Simulation summary

monoclinic LiMn₂(PO₄)₂ in P2₁, #4 | r2SCAN+U | electron DOS effective mass: 8.8 m0 | CB effective density of states at room temperature: 6.6e+20 cm⁻³ | gap to the next-higher conduction band in the same spin channel: 0.00 eV | hole mass: 3.9 m0 | effective hole mass for density of states calculations: 10 m0 | effective density of states for holes at room temperature: 8.3e+20 cm⁻³
Lu2O2Se in P63/mmc | r²SCAN | m_h (∥ ab): 0.64 m0 | m*_h,∥c: 4.8 m0
tetragonal BiInSbO₆ in P4₂nm, #102 | r²SCAN | occupation n_6s per Bi atom: 1.5 | bismuth 6s band centre (filled states only, Fermi level at zero): -9.07 eV | occupation n_6p per Bi atom: 1.2 | bismuth 6p band centre (filled states only, Fermi level at zero): -5.10 eV | occupation n_5s per In atom: 0.5 | indium 5s band centre (filled states only, Fermi level at zero): -6.28 eV
Y3Ge3Si2 in P-62m | r²SCAN | Re ε_r at 633 nm wavelength: 1.8 | Im(ε) at 633 nm: 25
triclinic C₁₅H₁₂BrFN₂O₄ in P1, #1 | r2SCAN+SOC | VB spin splitting: 2 meV | SOC-induced conduction-band spin splitting: 0.00 meV
Cu6AmO8Cl in Fm-3m | r2SCAN+U | Cl quadrupolar coupling constant C_Q (absolute value): 1.45 MHz | frequency of the uppermost Cl NQR line: 0.724 MHz | principal EFG component V_zz at the O site: -8.66 ×10²¹ V/m² | EFG asymmetry (O): 0.40 | O quadrupolar coupling constant C_Q (absolute value): 5.36 MHz | frequency of the uppermost O NQR line: 1.56 MHz
TiIrBi in F-43m | r²SCAN | calculated logarithmic volume derivative of the minimum direct bandgap: -7.77 eV | K: 151 GPa
C12H14Cl2N2Zn in C2/c | r2SCAN+rVV10 | conduction-band effective mass: 3.70 m0
Tl4Sb2S5 in Cm | r2SCAN+rVV10 | energy separation between the two highest valence bands: 0.21 eV
tetragonal K₂Sc₂P₂O in I4/mmm, #139 | r²SCAN | m_h (∥ ab): 1.4 m0 | m*_h,∥c: 0.66 m0
monoclinic CsCdAsS₃ in P2₁/c, #14 | r2SCAN+rVV10 | compression modulus: 18 GPa
orthorhombic Cd₃AsCl₃ in Pnma, #62 | r2SCAN+rVV10 | K/G: 3.41 | longitudinal sound velocity: 3.32 km s⁻¹ | sound velocity v_T (shear mode): 1.52 km s⁻¹ | average sound velocity: 1.72 km s⁻¹ | Debye characteristic temperature: 171 K | amorphous limit of the lattice thermal conductivity: 0.40 W/(m·K)
Ba4Au3Br in Cmmm | r²SCAN | average atomic basin volume of barium from Bader analysis: 30.6 Å³ | average atomic basin volume of gold from Bader analysis: 46.1 Å³ | average atomic basin volume of bromine from Bader analysis: 41.9 Å³
CsHg2Br in P21/m | r2SCAN+rVV10 shifted to the HSE06 gap | calculated onset–gap separation (E_onset − E_gap): 0.76 eV | energy at which direct absorption first reaches 10 per micrometre: 2.19 eV | coefficient of direct absorption for 589 nm light: 0.00 per μm | ideal PCE at 0.5 μm absorber thickness (direct transitions only): 11.1 %
trigonal ordered Ba₀.₇₅Sr₀.₂₅Zn₂ in P3m1, #156 | r²SCAN | average atomic basin volume of barium from Bader analysis: 27.9 Å³ | average atomic basin volume of strontium from Bader analysis: 21.3 Å³ | average atomic basin volume of zinc from Bader analysis: 23.4 Å³
C12H11Br2NO2 in P-1 | r2SCAN+rVV10 | occupation n_2p per C atom: 2.6 | centre of gravity of the occupied C 2p states with respect to the top of the valence band: -5.73 eV | occupation n_1s per H atom: 0.7 | centre of gravity of the occupied H 1s states with respect to the top of the valence band: -5.96 eV | occupation n_2p per O atom: 4.3 | centre of gravity of the occupied O 2p states with respect to the top of the valence band: -4.82 eV
monoclinic C₈H₉N₃S in P2₁, #4 | r2SCAN+rVV10 | average atomic basin volume of carbon from Bader analysis: 9.7 Å³ | average atomic basin volume of hydrogen from Bader analysis: 5.5 Å³ | average atomic basin volume of nitrogen from Bader analysis: 13.5 Å³ | average atomic basin volume of sulfur from Bader analysis: 24.9 Å³
tetragonal Ni₁₂As₅ in I4/m, #87 | r²SCAN | CIELAB lightness L*: 76 | color coordinate a*: 1 | CIELAB yellow-blue coordinate b*: 9 | chroma C*: 9
hexagonal Rb₃K₃Te₂S₄ in P6̄2m, #189 | r2SCAN+rVV10 shifted to the HSE06 gap | n(0): 1.96 | high-frequency dielectric constant: 3.86 | n(589 nm): 2.13 | static electronic birefringence: 0.534 | optical anisotropy Δn (589 nm): 0.804 | energy at which direct absorption first reaches 1 per micrometre: 2.94 eV
orthorhombic Mg₁₄CoMnO₁₆ in Pmmm, #47 | HSE | calculated band gap: 3.68 eV
monoclinic Tl₂Re₃S₆ in C2/c, #15 | HSE | calculated band gap: 1.86 eV
hexagonal Zr₃Te₄ in P6₃/m, #176 | r2SCAN+rVV10 | dip position in the reflection spectrum: 720 nm | R at the reflectance dip: 32 %
LaZnInSe3 in P21/m | r2SCAN+rVV10 | Zn quadrupolar coupling constant C_Q (absolute value): 6.70 MHz | frequency of the uppermost Zn NQR line: 1.98 MHz | principal EFG component V_zz at the In site: -5.70 ×10²¹ V/m² | EFG asymmetry (In): 0.89 | In quadrupolar coupling constant C_Q (absolute value): 106 MHz | frequency of the uppermost In NQR line: 16.5 MHz
tetragonal Pb₄CdTe₅ in I4/mmm, #139 | r2SCAN+rVV10 | ΔE_hull: 39 meV atom⁻¹ | cohesive energy per atom: 3.08 eV per atom | theoretical density: 7.96 g/cc | energy of formation including the spin-orbit interaction: -0.386 eV per atom
Ba2HOBr in Cmme | r2SCAN+rVV10 | b-axis electron effective mass: 0.67 m0 | m_e* along c: 0.82 m0 | electron effective mass along the a axis: 0.89 m0
elpasolite Rb₂NaBiF₆ | r²SCAN | occupation n_4p per Rb atom: 6.0 | centre of gravity of the occupied Rb 4p states with respect to the top of the valence band: -8.99 eV | occupation n_6s per Bi atom: 1.8 | centre of gravity of the occupied Bi 6s states with respect to the top of the valence band: -7.11 eV | occupation n_6p per Bi atom: 1.0 | centre of gravity of the occupied Bi 6p states with respect to the top of the valence band: -4.06 eV
C15 UOs₂ | r²SCAN | CIELAB lightness L*: 82 | color coordinate a*: 1 | CIELAB yellow-blue coordinate b*: 2 | chroma C*: 2
SrYPd2Al4 in Amm2 | r²SCAN | occupation n_4d per Y atom: 2.0 | yttrium 4d band centre (filled states only, Fermi level at zero): -2.05 eV | occupation n_4d per Pd atom: 9.3 | palladium 4d band centre (filled states only, Fermi level at zero): -3.98 eV | occupation n_3p per Al atom: 2.3 | aluminum 3p band centre (filled states only, Fermi level at zero): -2.66 eV
monoclinic Ni₄ZnSb in C2/m, #12 | r²SCAN | interband ε_2 at 3 eV: 8.3 | interband ε_2 at 5 eV: 9.1
trigonal ordered Sr₀.₅Ca₀.₅AgZn in P3̄m1, #164 | r²SCAN | resistivity × MFP, worst axis: 31.4 ×10⁻¹⁶ Ω m²
monoclinic NiRh in C2/m, #12 | r²SCAN | magnetization M: 0.83 μB per atom
orthorhombic Mg₆NiPd₅ in Cmmm, #65 | r²SCAN | resistivity × MFP, worst axis: 13.8 ×10⁻¹⁶ Ω m²